Calculated properties

[DFT-r2SCAN] amorphous indium-gallium oxide (1:2 In:Ga), O atom (bonded to 1 In and 2 Ga; 3.34 Å from the defect) at an O vacancy (charge 0; the missing O was bonded to 1 In and 3 Ga; nearest metals Ga at 1.6 Å, Ga at 1.7 Å, Ga at 2.3 Å, In at 2.7 Å and Ga at 3.2 Å) (remark: such values missed their lab check; a learned potential made the glass): ¹⁷O C_Q = 5.73 MHz, EFG tensor asymmetry = 0.23